Simulation summary

HSE06 predicts that a carbon–hydrogen defect pair (C_Si–Hᵢ) in 4H-silicon carbide (4H polytype, charge 0, spin 1/2, on the hexagonal site of Si, about Cs symmetry, nucleus: C with 1 H at 1.09 Å and 3 Si at 1.85 Å, 2.74 Å from the atom with the most spin) has a principal ¹³C hyperfine value (smallest in size) of 38.9 MHz, a principal ¹³C hyperfine value (middle in size) of 38.9 MHz, a principal ¹³C hyperfine value (largest in size) of 56.9 MHz and a core-polarization part of the isotropic ¹³C hyperfine coupling of -5.66 MHz.